## PuNaSiS4 (P-1)
HSE06 results
computed band gap: 2.9 eV